DFT results

HSE06 on r2SCAN geometries gives an O atom (bonded to 2 In and 2 Ga; 2.47 Å from the defect) at an O vacancy with one H 3.5 Å away (charge -1; as H on metal; the missing O was bonded to 2 In and 1 Zn; the metals nearest to the vacant site are In at 1.6 Å, Zn at 1.7 Å, Zn at 1.8 Å, In at 3.6 Å and Zn at 4.0 Å) in amorphous In-Ga-Zn oxide (In:Ga:Zn = 2:1:2) (remark: such values missed their lab check; a learned potential made the glass; metals trap two of the electrons, and in HSE06 such forms are almost never as stable as charge +1) a ¹⁷O quadrupolar coupling constant C_Q of 3.11 MHz.
r2SCAN gives an O atom (bonded to 4 In; 2.97 Å from the defect) at an O vacancy holding one H (charge -1; as H on metal; the missing O was bonded to 2 In and 1 Ga; nearest metals Ga at 1.6 Å, In at 1.9 Å, In at 2.4 Å, In at 3.1 Å and Ga at 3.1 Å) in amorphous In-Ga oxide (In:Ga = 2:1) (remark: such values missed their lab check; a learned potential made the glass; metals trap two of the electrons, and in HSE06 such forms are almost never as stable as charge +1) a ¹⁷O quadrupolar coupling constant C_Q of 2.46 MHz and a η (EFG) of 0.31.